DFT-LDA run on SiSn (P6_3mc), -1.5% isotropic strain within the (0001) plane (remark: without LO-TO splitting) finished: maximum zone-center phonon frequency (no LO-TO splitting) = 368 cm^-1